First-principles data

At the HSE06-D3(BJ)//r2SCAN+rVV10 level, the etch step (*O)2SiF2 + HCl(g) → (*O)SiClF2 + *OH (HCl breaking the Si-O back bond; once the site has reacted with 1 HF) on α-cristobalite SiO₂(101) with a surface NH₂ density of 4.9 nm⁻² (simulation cell of 1.63 nm²) (remark: not checked against measurements; a proton is already shared or passed in the adsorbed state; the surface is metastable, as it has a lower form) shows a reactant adsorption energy (negative if bound) of -0.69 eV.
According to r2SCAN+rVV10, the reaction CH3(g) + H* → CH4(g) (abstraction by a radical) at a surface Ge atom on H-terminated Ge(110) (A = 1.36 nm² per surface cell) (remark: not checked against measurements) has an adsorption energy before reaction (negative if bound) of -0.10 eV, an energy of reaction between isolated reactants and isolated products of -1.51 eV, a reaction energy from separated reactants to adsorbed products, before desorption of -1.59 eV and an energy needed to release the adsorbed product into the gas phase of 0.08 eV.